Compound, Symmetry, Functional, Result
H1 Sb1 Zr1, P-6m2, r²SCAN, shortest Zr–H bond length 2.18 angstrom; shortest Sb–H bond length 2.95 angstrom
Na1 O13 Ti8, P1, r2SCAN+U, shortest Ti–O bond length 1.82 angstrom; shortest Na–O bond length 2.51 angstrom
Bi5 Cu2 O12, C2/m, r²SCAN, shortest Cu–O bond length 1.97 angstrom; shortest Bi–O bond length 2.13 angstrom
Pt2 S6 V1, P-1, r2SCAN+rVV10, shortest V–S bond length 2.24 angstrom; shortest Pt–S bond length 2.36 angstrom